* adsorbate-free rutile-type TiO₂(110), ordered monolayer of the phosphonic acid C2H7O3P (R-PO(OH)2 → RPO3H* + H*, R = ethyl, H* on a surface anion), 2.61 molecules/nm², 1 per cell: optB88-vdW on rev-vdW-DF2 geometries (remark: this kind of calculation missed its lab check; sensitive to the slab's thickness; such changes were mostly too negative) ΔWF upon coating (vacuum-level offset, band bending not included) -1.46 eV
* pristine (111) facet of Rh, ordered monolayer of the phosphonic acid C10H6F17O3P (R-PO(OH)2 → RPO3* + H2, R = 1H,1H,2H,2H-perfluorodecyl), 3.22 molecules/nm², 2 per cell: rev-vdW-DF2 (remark: this kind of calculation missed its lab check; such changes were mostly too negative) work function change upon coating 1.05 eV